Formula, Symmetry, Functional, B0 [GPa]
C2TaTi2, C2/c, r2SCAN meta-GGA, 202
CaIrNb, P4/nmm, r2SCAN meta-GGA, 88
Ba6PdSe5, C2/m, r2SCAN+rVV10, 39
FeMnTi2, Fm-3m, r2SCAN meta-GGA, 57
Co5Ga, C2/m, r2SCAN meta-GGA, 188
BNi2RhY, P4/mmm, r2SCAN meta-GGA, 169
Ba5O6Sr, C2/m, r2SCAN meta-GGA, 78
Cu2NiZn, P4/mmm, r2SCAN meta-GGA, 167
DyNiSn, P-62m, r2SCAN meta-GGA, 104
Sc4PtAg2In, R-3m, r2SCAN meta-GGA, 96
AgSr2Zn3, Cm, r2SCAN meta-GGA, 41
Ba3S6Zr2, R-3c, r2SCAN+rVV10, 61
Ni4Ti3Zn2, P-3m1, r2SCAN meta-GGA, 164
ZnGeO3, Pnma, r2SCAN meta-GGA, 233
Zr3RuAl3Si2, P-62m, r2SCAN meta-GGA, 144
Au2In2Sc3, Cmmm, r2SCAN meta-GGA, 85